First-principles data

An O atom (bonded to 1 In, 1 Ga and 2 Zn; to 1 In, 1 Ga and 1 Zn without the defect; 3.53 Å from the defect) at an O vacancy (charge 0; the missing O was bonded to 2 In and 1 Ga; nearest metals In at 1.9 Å, In at 1.9 Å, Ga at 3.0 Å, In at 3.1 Å and Ga at 3.5 Å) in amorphous InGaZnO4 (a-InGaZnO4) was studied in r2SCAN (remark: such values missed their lab check; a learned potential made the glass), where its quadrupole coupling C_Q of ¹⁷O equals 3.56 MHz and its field-gradient asymmetry η equals 0.23.